First-principles data

Compound, Symmetry, Method, Formation energy from the elements [eV per atom]
Ba2MgAu, #38, DFT-PBEsol, -0.36
SnGeSi4, P3m1, DFT-PBEsol, 0.10
Mg3ZrSc2Pd6, #71, DFT-r2SCAN, -0.80
In2AlPSb2, #156, PET-OMat-S (machine-learned potential), -0.16